DFT results

| Formula | Symmetry | Case | Functional | Median free path (heat carriers) [nm] | Median speed (heat carriers) [km/s] | Median lifetime (heat carriers) [ps] |
|---|---|---|---|---|---|---|
| RuMgLaSrO6 | Pc, no. 7 | temperature: 600 K | DFT (r2SCAN) | 22 | 3.2 | 5.6 |
| ZnCu2GeSe2S2 | Pmn2_1, no. 31 | temperature: 300 K | DFT (r2SCAN) | 180 | 2.3 | 59 |
| MgCaBaP2 | Cmc2_1, no. 36 | temperature: 300 K | r2SCAN+rVV10 | 35 | 2.5 | 13 |
| IrSc2O6 | P4_2/mnm, no. 136 | temperature: 300 K | DFT (r2SCAN) | 66 | 3.5 | 18 |
| LiCa4B3N6 | Im-3m | at 600 K | DFT (r2SCAN) | 4.3 | 3.8 | 1.1 |
| 8H-SiC | P63mc | at 300 K | DFT (r2SCAN) | 560 | 7.0 | 85 |
| lutetium dititanate (Lu2Ti2O7) | C2/m, no. 12 | temperature: 300 K | DFT (r2SCAN) | 43 | 2.7 | 15 |
| orthorhombic silicon diarsenide | - | temperature: 300 K | r2SCAN+rVV10 | 87 | 2.1 | 35 |
| Ba3Si6O12N2 | P-3, no. 147 | temperature: 600 K | DFT (r2SCAN) | 2.5 | 2.3 | 1.9 |
| Zr3N4 | R-3m | at 300 K | DFT (r2SCAN) | 8.4 | 3.9 | 2.3 |
| SnBaTeO6 | P-31c, no. 163 | temperature: 600 K | DFT (r2SCAN) | 13 | 2.5 | 5.5 |
| YSc2N3 | P-3m1 | at 300 K | DFT (r2SCAN) | 40 | 4.6 | 9.8 |
| CaP2S6 | C2/c, no. 15 | temperature: 600 K | DFT (r2SCAN) | 1.7 | 2.0 | 1.0 |
| SnDy2S5 | Pbam, no. 55 | temperature: 600 K | DFT (r2SCAN) | 15 | 2.5 | 5.6 |
| PdNa2S2 | Cmc2_1, no. 36 | temperature: 300 K | DFT (r2SCAN) | 9.7 | 2.4 | 3.7 |
| Y3O4Cl | Cmcm, no. 63 | temperature: 600 K | DFT (r2SCAN) | 2.6 | 2.7 | 1.0 |